compound & symmetry & system & theory & remark & result \\
\hline
C2H8ClNOSn & P-1 & - & r²SCAN+rVV10 & - & volume 11.3 Å³/atom \\
Au$_{2}$Ag$_{6}$P & Immm & - & PET-OMAD-S (machine-learned potential) & without LO-TO splitting & highest phonon wavenumber at q = 0 (without LO–TO splitting) 168 cm-1 \\
Li$_{7}$Al$_{3}$ & C2/m & - & r²SCAN & - & volume 16.0 Å³/atom \\
Sr$_{2}$GaP$_{2}$O$_{8}$F$_{2}$ & P2$_{1}$/c & +0.75% biaxial strain in the (001) plane & r²SCAN & - & wavenumber of the lowest-lying optical phonon at the Brillouin zone centre (negative if imaginary) 60.57 cm-1 \\